{"compound": "Co3Pd2", "space_group": "R-3m", "system": "ferromagnetic", "method": "SOGGA11", "density of states within about 0.4 eV of the Fermi level [states/eV per atom]": 1.156, "spin polarisation near the Fermi level [%]": -62.61, "largest spin moment on one atom [μB]": 1.866}
{"compound": "La4BiS7", "space_group": "P-4m2", "method": "hybrid DFT (HSE06)", "density of states within about 0.4 eV of the Fermi level [states/eV per atom]": 0.194}
{"compound": "Hf3Ta4TiSi4", "space_group": "Amm2", "system": "-2% biaxial strain in the (001) plane", "method": "r2SCAN-L", "density of states within about 0.4 eV of the Fermi level [states/eV per atom]": 0.527}
{"compound": "Sc3SnO2", "space_group": "P63/mmc", "system": "shear strain of +2.25% between the [0001] and [1-100] directions", "method": "DFT (r2SCAN)", "density of states within about 0.4 eV of the Fermi level [states/eV per atom]": 0.460, "energy relative to the unstrained cell [meV/atom]": 1.953, "shear stress [GPa]": 1.901}
{"compound": "Ca4PtAg", "space_group": "C2/c", "system": "+2.4% biaxial strain in the (001) plane, other dimensions held", "method": "DFT (r2SCAN)", "density of states within about 0.4 eV of the Fermi level [states/eV per atom]": 0.615, "energy relative to the unstrained cell [meV/atom]": 7.055, "mean in-plane stress, positive in tension [GPa]": 1.555}
{"compound": "TiRhCoGa", "space_group": "F-43m", "method": "DFT-PBEsol", "density of states within about 0.4 eV of the Fermi level [states/eV per atom]": 0.646, "spin polarisation near the Fermi level [%]": 27.38, "largest spin moment on one atom [μB]": 0.726}
{"compound": "NbWSe5", "space_group": "P21/m", "method": "TM", "density of states within about 0.4 eV of the Fermi level [states/eV per atom]": 0.203}
{"compound": "W5TiN6", "space_group": "P3m1", "method": "rev-vdW-DF2", "density of states within about 0.4 eV of the Fermi level [states/eV per atom]": 0.585}
{"compound": "CrBi4Te7", "space_group": "C2/m", "system": "-0.8% biaxial strain in the (010) plane", "method": "DFT (r2SCAN)", "density of states within about 0.4 eV of the Fermi level [states/eV per atom]": 0.171, "spin polarisation near the Fermi level [%]": 82.98, "largest spin moment on one atom [μB]": 3.821, "energy relative to the unstrained cell [meV/atom]": 0.703, "mean in-plane stress, positive in tension [GPa]": -0.410}
{"compound": "Ta3Pt2Ni", "space_group": "P21/m", "system": "with the lattice vectors of Zr3Pt2Ni", "method": "DFT (r2SCAN)", "density of states within about 0.4 eV of the Fermi level [states/eV per atom]": 0.746}
{"compound": "La3Rh4Ga4", "space_group": "Immm", "method": "DFT (r2SCAN)", "density of states within about 0.4 eV of the Fermi level [states/eV per atom]": 0.633}
{"compound": "Ir12Co2Ni", "space_group": "I4/m", "system": "+0.8% biaxial strain in the (001) plane", "method": "DFT (r2SCAN)", "density of states within about 0.4 eV of the Fermi level [states/eV per atom]": 0.951, "spin polarisation near the Fermi level [%]": -10.08, "largest spin moment on one atom [μB]": 2.000}
{"compound": "Cu2PdAuSn2", "space_group": "P4/nmm", "method": "HSEsol", "density of states within about 0.4 eV of the Fermi level [states/eV per atom]": 0.273}
{"compound": "ordered Sn0.375Si0.625C", "space_group": "P3m1", "method": "hybrid DFT (HSE06)", "density of states within about 0.4 eV of the Fermi level [states/eV per atom]": 0.134}
{"compound": "Ca5Ga2P4", "space_group": "Cmce", "system": "at p = 8 GPa", "method": "DFT-PBEsol", "density of states within about 0.4 eV of the Fermi level [states/eV per atom]": 0.228}
{"compound": "MnPd2Al4", "space_group": "R-3m", "system": "antiferromagnetic order between adjacent (10-10) planes", "method": "HISS", "density of states within about 0.4 eV of the Fermi level [states/eV per atom]": 0.238, "largest spin moment on one atom [μB]": 3.977}
{"compound": "C12H12Br2Cl2AuN2", "space_group": "P-1", "method": "r2SCAN+D4", "density of states within about 0.4 eV of the Fermi level [states/eV per atom]": 0.091}
{"compound": "In7Zn5", "space_group": "Pmm2", "method": "DFT (r2SCAN)", "remark": "doubtful", "density of states within about 0.4 eV of the Fermi level [states/eV per atom]": 0.388}
{"compound": "InB7P6As2", "space_group": "P3m1", "system": "under biaxial strain of -1.6% in the (0001) plane", "method": "rev-vdW-DF2", "density of states within about 0.4 eV of the Fermi level [states/eV per atom]": 0.108, "energy relative to the unstrained cell [meV/atom]": 7.996, "mean in-plane stress, positive in tension [GPa]": -5.909}
{"compound": "VW4Ge3", "space_group": "I4/mcm", "method": "DFT-PBEsol", "density of states within about 0.4 eV of the Fermi level [states/eV per atom]": 0.540}
{"compound": "Rh4Au2Ni5", "space_group": "P-1", "method": "HISS", "density of states within about 0.4 eV of the Fermi level [states/eV per atom]": 0.293, "spin polarisation near the Fermi level [%]": -30.86, "largest spin moment on one atom [μB]": 1.192}
{"compound": "PbSi7C3Ge5", "space_group": "R3m", "system": "at p = 8 GPa", "method": "DFT (r2SCAN)", "density of states within about 0.4 eV of the Fermi level [states/eV per atom]": 0.101}
{"compound": "HfPt6Ag", "space_group": "Cmmm", "system": "ordered Cmmm structure", "method": "mBEEF", "density of states within about 0.4 eV of the Fermi level [states/eV per atom]": 0.774}
{"compound": "Pt4S3Se3Te2", "space_group": "Cm", "system": "+3.6% shear strain between [100] and [010]", "method": "r2SCAN+D3(BJ)", "density of states within about 0.4 eV of the Fermi level [states/eV per atom]": 0.285, "energy relative to the unstrained cell [meV/atom]": 3.805, "shear stress [GPa]": 1.572}
{"compound": "Ru12Al2Ge", "space_group": "I4/m", "method": "DFT (r2SCAN)", "remark": "doubtful: the average over energy may be far from the value at the Fermi level itself, and can even change the other way", "density of states within about 0.4 eV of the Fermi level [states/eV per atom]": 1.107}
{"compound": "Hf3TiBi2As2", "space_group": "P-3m1", "system": "P-3m1 ordering, 0% unlike pairs", "method": "vdW-DF-cx", "density of states within about 0.4 eV of the Fermi level [states/eV per atom]": 0.374}
{"compound": "Nb6Fe7", "space_group": "R-3m", "method": "hybrid DFT (HSE06)", "density of states within about 0.4 eV of the Fermi level [states/eV per atom]": 0.606, "spin polarisation near the Fermi level [%]": 26.06, "largest spin moment on one atom [μB]": 2.933}
{"compound": "Fe4Pt6CoNi", "space_group": "P4/mmm", "system": "at 6 GPa", "method": "DFT (r2SCAN)", "density of states within about 0.4 eV of the Fermi level [states/eV per atom]": 0.718, "spin polarisation near the Fermi level [%]": -57.06, "largest spin moment on one atom [μB]": 3.242}
{"compound": "Nb2W2S7Se", "space_group": "P3m1", "system": "shear strain of +3.6% between the [1-100] and [0001] directions", "method": "DFT (LDA)", "density of states within about 0.4 eV of the Fermi level [states/eV per atom]": 0.378}
{"compound": "Ti3AlN2 MAX phase", "method": "HSEsol", "density of states within about 0.4 eV of the Fermi level [states/eV per atom]": 0.349, "shear modulus (Hill average) [GPa]": 121.5, "Young's modulus (Hill average) [GPa]": 305.7, "elastic constant C11 [GPa]": 372.5, "elastic constant C12 [GPa]": 131.2, "elastic constant C13 [GPa]": 127.8}
{"compound": "HfTiZr2O2", "space_group": "Cm", "method": "DFT-PBEsol", "density of states within about 0.4 eV of the Fermi level [states/eV per atom]": 0.410, "energy relative to the Pm order with 46% unlike pairs [meV/atom]": -3.516}
{"compound": "VGa4", "space_group": "Im-3m", "method": "TM", "density of states within about 0.4 eV of the Fermi level [states/eV per atom]": 0.759, "spin polarisation near the Fermi level [%]": -10.39, "largest spin moment on one atom [μB]": 0.463}